- near-interface hydrogen interstitial in HfO2/SiO2/strained Si0.75Ge0.25(001) (lattice-matched in plane to Si), 0.3 Å into the amorphous SiO2 from interface 4, the lower (001) face of Si0.75Ge0.25 against SiO2, bonded to 1 O at charge +1, bonded to 1 Si at charge -1: HISS (remark: one site in one model; one charge is only metastable; its rebonding leaves an atom further out short of a bond; its depth differs with its charge; the same calculation in HSE06 missed its lab check) thermodynamic charge transition level ε(+1/0) referenced to the Si0.75Ge0.25 valence band maximum 1.19 eV